Calculated properties

r²SCAN run on Ta₃HfC₂(011̄4) slab (#156) finished: E_surf = 2.7 J/m2